Task: estimate the an NMR calculation (GIPAW in r2SCAN-L) result for Cu2SiO3 (space group #36).
Answer: largest ²⁹Si chemical shielding anisotropy (CSA) span 56 ppm